First-principles data

monoclinic HfO2, Ti replacing Hf next to Sr replacing Hf (Ti_Hf–Sr_Hf), charge -2, atom: Sr with 7 O at 2.28 to 2.50 Å, part of the defect; HSE06 ΔSCF on r²SCAN geometries (remark: such values missed their lab check, which had only other elements); Sr 3d XPS chemical shift vs. Sr on the Hf site (q = -2) 0.34 eV
insertion channel of the gas-phase SiHCl + SiCl(CH3)3 reaction leading to CH3Si(CH3)2SiHCl2; PW6B95-D3(BJ)//ωB97X-D3(BJ); enthalpy of reaction at 298 K -174.2 kJ/mol
amorphous In-Ga-O with In:Ga = 1:2, O atom (neighbours Ga at 1.83 Å (which has 4 O), In at 2.12 Å (5 O), In at 2.17 Å (5 O); 2.51 Å from the defect) at an O vacancy holding one H (charge +1; as H on metal; the missing O was bonded to 2 In and 1 Ga; nearest metals Ga at 1.7 Å, In at 2.1 Å, In at 2.3 Å, Ga at 3.4 Å and Ga at 3.5 Å); LAK ΔSCF on r²SCAN geometries (remark: not checked against measurements; a learned potential made the glass; without the cell's charged background, about 0.2 eV higher per unit of positive charge); ΔE_B(O 1s) with respect to the pristine-film O average -0.01 eV
β-Si3N4 in P63/m, Hf on Si's site next to a vacancy of N, on the N site with 3 Si neighbours at a mean 1.74 Å, net spin 1 μB at charge -2 and 0 μB at charge -3; DD-r²SCAN; configuration coordinate displacement ΔQ for the -2/-3 transition 2.07 amu^½ Å; largest atomic displacement between the -2 and -3 charge states 0.32 Å
gas-phase protolysis WH2Cp2 + H2O2 → WH(OOH)Cp2 + H2; PW6B95-D3(BJ)//ωB97X-D3(BJ) (remark: the same calculation in ωB97M-V missed its lab check on activation energies); singlet TS enthalpy relative to isolated reactants (T = 298 K) 191.6 kJ/mol
cubic CNb in Fm-3m, vacancy-mediated Ta diffusion, Nb sublattice, paired with V_Nb, rich limits at the elemental references or the onset of spontaneous vacancy formation, other compounds not considered; DFT (r2SCAN) (remark: this method missed its lab check; diffusion in real samples may be far faster); diffusion activation energy at the equilibrium vacancy concentration under Nb-rich conditions 8.22 eV; diffusion activation energy at the equilibrium vacancy concentration under C-rich conditions 8.16 eV
wurtzite ZnO alloyed with Be at 25% of the cation sites, (0001) film, +2% biaxial strain, one Zn36Be12O48 SQS, lowest-barrier unconstrained switching path found, 48 f.u.; DFT (PBEsol) (remark: not checked against measurements); switching barrier E_b 44.3 meV per formula unit
single H2O inserted into amorphous In-Ga-Zn oxide (2:1:2 cation ratio) as an intact molecule or an OH pair, averaged over sites bordering voids; hybrid DFT (HSE06) (remark: a learned potential made the glass; not checked against measurements, and a related check on crystals missed); energy change on splitting the molecule into two hydroxyl groups -0.27 eV
aqueous-phase hydrolysis of the Si–O linkage in Si(CH3)2(OH)-OSiH3, a cluster mimicking a low-dielectric-constant organosilicate, with the assistance of NH3, extra explicit waters: 3, etchant: 1 M, mechanism: associative; ωB97M-V/C-PCM//B3LYP-D4 (remark: this method missed its lab check; the change with temperature is unreliable); log10 of the per-bond transition state theory rate in s⁻¹ at 80 °C in 1 M etchant -1.6
silicon-rich hydrogenated amorphous silicon nitride (SiN:H) with 13% H (modelled as Si52N56H16), reaction Si-H + NH3 → Si-NH2 + H2 of one molecule with one Si-H bond, mean over 3 typical bonds; PBE0-D3(BJ) on r²SCAN+rVV10 geometries (remark: barely checked against measurements; the glass is a bond-switching model; probably about 0.2 eV too low, to judge by coupled cluster on molecules; at some sites a higher saddle may lie on the way); reaction barrier measured from the free molecule and the empty glass 1.29 eV
amorphous Ga2O3, Ga atom (bonded to 5 O; 2.91 Å from the defect) at an O vacancy with one H 2.9 Å away (charge -1; as H on metal; the missing O was bonded to 3 Ga; the metals nearest to the vacant site are Ga at 1.3 Å, Ga at 1.6 Å, Ga at 2.6 Å, Ga at 3.5 Å and Ga at 3.5 Å); DFT (r2SCAN) (remark: not checked against measurements; a learned potential made the glass; metals trap two of the electrons; without the cell's charged background, about 0.2 eV higher per unit of positive charge; with the core hole its sign may differ); Ga 1s binding energy shift without final-state effects, relative to the Ga average in the defect-free film -0.03 eV; initial-state gallium 1s core-electron binding energy minus that of the same atom without the defect 0.09 eV
reaction IrCp(CO)2* → IrCp(CO)* + CO* on Ir(111) precovered with 3.7 NH per nm², 1.61 nm² surface supercell; r²SCAN+rVV10//rev-vdW-DF2 (remark: the same calculation in rev-vdW-DF2 missed its lab check on clean surfaces' barriers; the layer has a lower arrangement that the search missed; the search may have missed a lower arrangement of the layer); energy of the activated complex relative to the reactant in the gas phase -2.97 eV
clean Mo(110), surface Mo atom (bonded to 10 Mo, and to O of the adsorbate; 0.1 Å above the adsorbate-free surface's top heavy atom; one of 2 alike) beside intact adsorbed SiPh(OMe)3, adsorbate coverage of 0.65 per nm²; r²SCAN ΔSCF on r²SCAN+rVV10 geometries (remark: its lab check passed, but had no case like this); E_B(Mo 3d5/2) (E_F = 0, calibrated to one experimental line) 227.83 eV; molybdenum 3d5/2 core-electron binding energy shift (ΔCEBE) from the same level in the substrate -0.07 eV; Mo 3d5/2 XPS shift due to initial-state effects, measured from the substrate's own peak 0.08 eV; final-state component of the Mo 3d5/2 CLS (referenced to the substrate line) -0.15 eV
hydroxylated α-Al2O3(0001), with 15.3 bridging OH per nm², band of the umbrella of CH3 bonded to C (one mode per cell) at the reacting site after the step O-H* + Si(nPr)Cl3 → O-Si(nPr)Cl2* + HCl, 1.4 nm² cell; DFT (PBEsol) (remark: not checked against measurements; the product may have lower forms); surface-normal component of the infrared intensity per cell 0.3 km/mol
Rh in Fm-3m, in compression along [110], other stresses relaxed; DFT (PBEsol) (remark: past the first instability in r2SCAN); compressive Cauchy stress at a compressive strain of 22% 168.2 GPa
Si–Ge bond cleavage in SiH2(OH)-GeH3 (SiGe cluster model) by HF2⁻ and NH4⁺ in aqueous solution, associative route in 1 M pre-associated etchant with 3 extra explicit solvent waters; LC-ωPBE-D3(BJ)/SMD//B3LYP-D4 (remark: this method missed its lab check); relative free energy of the product complex (PC) at 25 °C, with the sum of the isolated reactants set to zero -82.8 kJ/mol